[PBEsol+U+V (U and V by linear response)] hexagonal MnO (P-6m2, no. 187), element: Mn: band gap by PBEsol+U+V = 1.86 eV [measured: MnO (manganosite, Fm-3m): band gap = 3.6 eV]